Q: What does r2SCAN+rVV10 give for the Pt/o-Hf0.5Zr0.5O2/Pt stack in short circuit ((001)-oriented Pca2_1 film, (110)-oriented metal) (8 cation planes thick, ordered alloy, fcc Pt strained to fit the film, abrupt single-domain model, polarization counted from cubic fluorite, at the interface that the polarization points toward) (remark: not checked against measurements; the electrode is strained by up to 5.7%; an electrode reconstructed; the film reconstructed here)?
A: The distance from the film's outermost cations to the electrode's first plane is 2.31 Å, the buckling of the electrode's first plane is 0.53 Å, the Bader charge of the nearer half of the electrode is -2.64 e/nm², the mean Bader charge of the film's outermost O is -1.22 e and the greatest height of the film's O beyond its outermost cations is 0.55 Å.

Q: What does rev-vdW-DF2 give for Br in place of one Ir atom 0.6 Å below the Si-terminated IrSi(011) surface (axes b < a < c, Br relaxes off the site) (remark: this method missed its lab check on pure metals; metastable, as the impurity lies lower away from the site)?
A: The substitution energy (Br taken from gaseous HBr minus ½ H2, Ir returned to solid Ir) is -0.07 eV.

Task: estimate the DD-PBE0 result for N on O's site in amorphous In-Ga-Zn oxide (In:Ga:Zn = 4:2:3) (at an O site originally bonded to Ga at 1.82 Å, Zn at 1.97 Å, Zn at 2.02 Å, In at 2.26 Å, Fermi level at the conduction band minimum, against ½N2 and ½O2) (remark: a learned potential made the glass; not checked against measurements, and a related check on crystals missed; one site in one model).
Answer: formation energy (charge +1) 6.35 eV and formation energy (charge -1) 3.79 eV

Task: estimate the HSE06 result for O_i defect in amorphous Ga-Zn oxide, cation ratio Ga:Zn = 5:1 (at a site where it rests at charge 0 as a peroxide ion, with O bonded to Ga at 1.94 Å, Ga at 2.27 Å, and O bonded to Ga at 1.92 Å, Zn at 2.25 Å, Ga at 2.32 Å) (remark: a learned potential made the glass; not checked against measurements, and a related check on crystals missed; a single hole may be bound too weakly; one site in one model).
Answer: effective correlation energy U 0.03 eV

Task: estimate the r2SCAN+rVV10 result for RuO4 adsorbed on amorphous SiO2 with 4.1 F per nm² (1.45 nm² cell) (remark: not checked against measurements; one patch of a glass that a learned potential made; the slab has a lower form).
Answer: molecular adsorption energy (negative if bound) -0.51 eV

Task: estimate the PBEsol result for polar Pca2₁ HfO2 containing B on 12.5% of cation sites together with compensating O-site vacancies on 3.12% of O sites (cell and ions relaxed to zero stress, single Hf28B4O62 SQS cell, single-domain state, 1 along the long axis, 3 along P measured from the fluorite phase) (remark: not checked against measurements).
Answer: elastic constant C44 63 GPa, elastic constant C55 62 GPa and elastic constant C66 69 GPa

Q: What does r²SCAN give for an O atom (bonded to 2 In and 2 Zn at 1.94 to 2.32 Å) in low-density amorphous InGaZnO4 (5.53 g/cm³) (melt-quench model no. 4, without defects) (remark: such values missed their lab check; a learned potential made the glass; the sign means little, as η is near 1)?
A: The quadrupole coupling C_Q of ¹⁷O is 1.01 MHz and the field-gradient asymmetry η is 0.91.

Task: estimate the LAK + Boltzmann transport with a constant mean free path result for Zr3Al (Pm-3m, No. 221) (after r2SCAN structural relaxation) (remark: not checked against measurements).
Answer: transverse orbital magnetoresistance Δρ/ρ (averaged over three axes, with field times mean free path at 100 T nm) 1.4 %, transverse orbital magnetoresistance Δρ/ρ (averaged over three axes, with field times mean free path at 1000 T nm) 35 %, longitudinal orbital magnetoresistance Δρ/ρ (averaged over three axes, with field times mean free path at 100 T nm) 0.79 % and longitudinal orbital magnetoresistance Δρ/ρ (averaged over three axes, with field times mean free path at 1000 T nm) 12 %

Task: estimate the transition-state theory on rev-vdW-DF2//r2SCAN+rVV10 result for the reaction O-H* + Mo(C6H6)2 → O-Mo(C6H6)(C6H6·H)* on amorphous Ta2O5 film surface with an areal OH density of 4.7/nm² (A = 1.27 nm², P = 10 Pa) (remark: this method missed its lab check on sticking probabilities; a lower path may exist; one patch of a glass that a learned potential made; the slab has a lower form).
Answer: Arrhenius activation energy of the reaction from the adsorbed state (250 °C) 1.10 eV, log10 of the rate constant of the reaction from the adsorbed state in s⁻¹ (250 °C) 1.3 and log10 of the reverse rate constant in s⁻¹ (250 °C) 2.1

Task: estimate the RPBE//rev-vdW-DF2 result for the reaction CH3CHCHC* → CH2CHCHC* + H* on Si-terminated ZrSi2(021) (axes c < a < b) (remark: not checked against measurements).
Answer: reaction energy (each species adsorbed separately) -0.14 eV

Task: estimate the RPBE//rev-vdW-DF2 result for CHCHCHC surface species on an Al3Ti(110) slab with aluminum termination (remark: the same calculation in rev-vdW-DF2 missed its lab check).
Answer: formation energy (against CH4(g) and H2(g)) 5.69 eV

Task: estimate the transition-state theory on r2SCAN+rVV10 result for the reaction O-H* + RuO4 → O-RuO3(OH)* on amorphous TiO2 film surface with an areal OH density of 4.1/nm² (A = 1.46 nm², P = 10 Pa) (remark: this method missed its lab check on sticking probabilities; one patch of a glass that a learned potential made).
Answer: Arrhenius activation energy of the reaction from the adsorbed state (250 °C) 1.15 eV, log10 of the prefactor of the reaction from the adsorbed state in s⁻¹ (250 °C) 11.5, log10 of the rate constant of the reaction from the adsorbed state in s⁻¹ (250 °C) 0.4, log10 of the reverse rate constant in s⁻¹ (250 °C) 9.4 and log10 of the forward rate per site in s⁻¹, ignoring the reverse reaction (250 °C) -5.7

Task: estimate the PBE0-D3(BJ)//ωB97X-D3(BJ) result for the gas-phase dissociative electron attachment e⁻ + Cu(nacnac)(PH3) → Cu(PH3) + nacnac⁻ (nacnac: N,N'-dimethyl-2,4-pentanediiminato) (remark: not checked against measurements).
Answer: thermochemical threshold energy at 0 K 2.41 eV

Task: estimate the ωB97X-D3(BJ) result for gaseous HfMeCl2⁻ (singlet, anion of: dichloro(methyl)hafnium).
Answer: zero-point energy 0.953 eV, lowest harmonic wavenumber 50 cm-1 and highest harmonic wavenumber 3090 cm-1

Task: estimate the PBE0-D3(BJ) result for the gas-phase reaction Hf(NEtMe)4 + NH3 → Hf(NH2)(NEtMe)3 + HNEtMe (remark: not checked against measurements).
Answer: reaction enthalpy at 298 K 4.9 kJ/mol and reaction entropy at 298 K and 1 bar 48 J/(mol K)

Q: What does CCSD(T)//ωB97X-D3(BJ) give for the gas-phase dissociative ionization e⁻ + InH(OMe) → InH⁺ + OCH3 + 2 e⁻ (remark: not checked against measurements)?
A: The thermochemical threshold energy at 0 K is 9.86 eV.

Q: What does harmonic transition-state theory on optB88-vdW//rev-vdW-DF2 give for H2(ads) → 2 H(ads) on Mo(110) covered with 2.9 (CH3)3CN nm⁻² (supercell area of 1.75 nm²) (remark: the same calculation in rev-vdW-DF2 missed its lab check on clean surfaces' barriers)?
A: The log10 of the backward rate constant in s⁻¹ (300 °C, per site at unit coverages) is 3.5 and the log10 of the reaction probability per collision from the gas (300 °C, if the layer doesn't block it) is 0.0.

Q: What does LAK on r2SCAN geometries give for InP (space group F-43m) doped with Ge to 1.2×10²¹ cm⁻³ (6.25% substitution of P) (periodically repeated neutral impurity, at the pure host's r2SCAN+rVV10 lattice constants, SOC not included) (remark: the same calculation in HSE06 missed its lab check)?
A: The rise of the absorption edge (undoped host with as many holes in rigid bands) is 0.461 eV, the optical effective mass (undoped host with as many holes in rigid bands) is 0.575 m_e and the unscreened plasma energy (undoped host with as many holes in rigid bands) is 1.71 eV.

Q: What does r2SCAN-D4//ωB97X-D3(BJ) give for the gas-phase dissociative ionization e⁻ + In(EtCp)Me → In(EtCp) + CH3⁺ + 2 e⁻ (remark: not checked against measurements)?
A: The thermochemical threshold energy at 0 K is 10.38 eV.

Q: What does r2SCAN+rVV10//rev-vdW-DF2 give for Al(CH3CH(CH2)CH3)F2 adsorbed on Al/Ni-terminated NiAl(110) (remark: the same calculation in rev-vdW-DF2 missed its lab check on binding energies)?
A: The harmonic free energy of adsorption at 10 Pa (200 °C) is -0.79 eV, the harmonic free energy of adsorption at 10 Pa (300 °C) is -0.50 eV and the harmonic free energy of adsorption at 10 Pa (400 °C) is -0.22 eV.

Task: estimate the LAK result for CaAuSn (Imm2, No. 44) (r2SCAN-relaxed structure, a < b < c).
Answer: ballistic conductance per area (across the (001) plane) 0.205 ×10¹⁵ S/m², ballistic conductance per area (across the (100) plane) 0.246 ×10¹⁵ S/m², ballistic conductance per area (across the (010) plane) 0.358 ×10¹⁵ S/m², ballistic conductance per area (across the (110) plane) 0.293 ×10¹⁵ S/m², ballistic conductance per area (across the (101) plane) 0.232 ×10¹⁵ S/m² and ballistic conductance per area (across the (011) plane) 0.317 ×10¹⁵ S/m²

Q: What does r2SCAN ΔSCF give for an O atom (neighbours Ga at 1.85 Å (which has 4 O), Ga at 1.88 Å (4 O), In at 2.12 Å (5 O); 2.57 Å from the defect) at an O vacancy (charge 0; the missing O was bonded to 1 In, 1 Ga and 1 Zn; nearest metals Zn at 1.5 Å, Ga at 1.6 Å, In at 2.5 Å, Ga at 3.1 Å and Ga at 3.1 Å) in a-In–Ga–Zn–O with cation ratio In:Ga:Zn = 1:3:2 (remark: not checked against measurements; a learned potential made the glass)?
A: The core-level O 1s binding-energy shift (relative to its element's mean in the defect-free film) is 0.60 eV.

Task: estimate the r2SCAN on r2SCAN+rVV10 geometries result for one Ar atom in amorphous HfO2 (at one cell's bottleneck, in a ring of 5 Hf and 5 O atoms, centred 1.35 Å from the nearest atom of the undisturbed glass, closest contact Ar to O 2.39 Å) (remark: not checked against measurements; a learned potential made the glass; bonds of the glass change; a lower path may be missing).
Answer: barrier to permeation (highest point of the easiest path through the glass, relative to the free gas) 7.21 eV and barrier to diffusion (highest point of the easiest path through the glass, relative to the lowest site) 5.26 eV

Q: What does PBE0-D3(BJ) give for the gas-phase reaction LaCl3(NHMe2) → LaCl3 + HNMe2?
A: The La-N distance to the leaving ligand in the reactant is 2.578 Å, the total Wiberg-Mayer bond order to the leaving ligand is 0.41, the relaxed force constant of the bond that breaks is 80 N/m, the Bader charge on the leaving ligand in the reactant is 0.10 e and the electronic dissociation energy to unrelaxed fragments is 146 kJ/mol.